Sc2AsS (10-14) (R-3m, No. 166) by LDA → vacuum work function 3.64 eV
LaSbS3 (P2_12_12_1, No. 19) by r2SCAN → electronic part of the relative permittivity at the r²SCAN level 8.47
Sr3SbBO3 (P63/mmc) by G₀W₀@r²SCAN → calculated G0W0 band gap 3.69 eV
CaSiF6 (Fm-3m) by r2SCAN (remark: without LO-TO splitting) → highest phonon wavenumber at q = 0 (without LO–TO splitting) 717 cm⁻¹